Simulation summary

Q: What does PBEsol give for rhombohedral ordered InP₀.₆As₀.₄ (R3m) ((0001) in-plane biaxial strain of +2.4%)?
A: The strain normal to the (0001) plane is -1.408 %.

Task: estimate the PBE result for trigonal ordered W₀.₅Mo₀.₅N (P3̄m1) ((0001) in-plane biaxial strain of +2%).
Answer: strain normal to the (0001) plane -1.196 %

Q: What does r2SCAN give for rhombohedral C₂N₃Zr₅ (R3̄m) ((0001) in-plane biaxial strain of -3%)?
A: The strain normal to the (0001) plane is 1.917 %.

Task: estimate the PBEsol result for rhombohedral Fe₃Li₄NiO₈ (R3̄m) ((0001) in-plane biaxial strain of -1.2%).
Answer: strain normal to the (0001) plane 0.824 %

Task: estimate the PBE result for CdMn3Se4 (P3m1) (+0.8% biaxial strain in the (0001) plane).
Answer: strain normal to the (0001) plane -0.834 %

Task: estimate the PBEsol result for trigonal Pb₃S₂Se (P3̄m1) ((0001) in-plane biaxial strain of -3%).
Answer: strain normal to the (0001) plane 3.258 %

Task: estimate the rev-vdW-DF2 result for rhombohedral BrINi (R3m) ((0001) in-plane biaxial strain of +1%).
Answer: strain normal to the (0001) plane -0.648 %

Task: estimate the PBEsol result for rhombohedral O₆Pb₂TiZr (R3m) ((0001) in-plane biaxial strain of -1.6%).
Answer: strain normal to the (0001) plane 1.331 %

Task: estimate the rev-vdW-DF2 result for trigonal AgAuB₂C₂ (P3̄m1) ((0001) in-plane biaxial strain of -2%).
Answer: strain normal to the (0001) plane 1.702 %

Task: estimate the PBE result for trigonal ordered MgSe₀.₂₅Te₀.₇₅ (P3m1) ((0001) in-plane biaxial strain of -1%).
Answer: strain normal to the (0001) plane 0.847 %

Q: What does PBE give for rhombohedral Co₃Ni₂Pd₂ (R3m) ((0001) in-plane biaxial strain of -0.8%)?
A: The strain normal to the (0001) plane is 0.543 %.

Q: What does PBE+D3(BJ) give for MgI2 (R-3m) (+1.5% biaxial strain in the (0001) plane)?
A: The strain normal to the (0001) plane is -0.842 %.

Task: estimate the PBE result for trigonal C₃Nb₂W (P3̄m1) ((0001) in-plane biaxial strain of +2%).
Answer: strain normal to the (0001) plane -1.490 %

Task: estimate the PBE result for trigonal C₃Si₂Sn (P3m1) ((0001) in-plane biaxial strain of -3%).
Answer: strain normal to the (0001) plane 0.718 %

Q: What does PBE give for rhombohedral Cd₇S₆Se (R3m) ((0001) in-plane biaxial strain of -1%)?
A: The strain normal to the (0001) plane is 0.836 %.

Q: What does PBE give for trigonal C₆PbSi₅ (P3m1) ((0001) in-plane biaxial strain of -1.2%)?
A: The strain normal to the (0001) plane is 0.271 %.